Simulation summary

Si: the Si(001) surface with 1 Cl and 2 Ge added, structure 4edf49 by PBEsol -> relative energy (starting structure = 0) -1.49 eV